[r²SCAN+rVV10] Ca3Sb2O (Cmcm, No. 63): incompressibility = 49 GPa
[r²SCAN+rVV10] ordered In0.75Ga0.25Bi (P-43m, No. 215): incompressibility = 23 GPa
[r2SCAN] LiBiSiO4 (Pna21): incompressibility = 70 GPa
[r²SCAN+rVV10] SrAu2SiSe4 (I222, No. 23): incompressibility = 34 GPa
[r²SCAN+rVV10] La2MnSb4 (P-4m2, No. 115): incompressibility = 60 GPa
[r2SCAN] Na2MgSn (P63/mmc, No. 194): incompressibility = 26 GPa
[PBEsol] ScSnO (P4/nmm): incompressibility = 86 GPa
[r2SCAN] Pr2MoC2 (P42/mnm, No. 136): incompressibility = 125 GPa
[PBEsol] La8Zn7C8Sb (Cm, No. 8): incompressibility = 66 GPa
[r²SCAN+rVV10] La4Bi2S9 (Pnma): incompressibility = 74 GPa
[r2SCAN] KYGeS4 (P21, No. 4): incompressibility = 26 GPa
[r2SCAN] BaSn3O4 (P-3m1, No. 164): incompressibility = 20 GPa
[r²SCAN+U] BaCo3(P2O7)2 (P21/c, No. 14): incompressibility = 92 GPa
[r²SCAN+rVV10] stannite Cu2CdGeS4: incompressibility = 81 GPa
[PBEsol] SrPdF4 (I4/mcm, No. 140): incompressibility = 71 GPa
[r2SCAN] zinc-blende CdTe (F-43m, No. 216): incompressibility = 40 GPa; vs experimental value: bulk modulus 42.4 GPa (zincblende)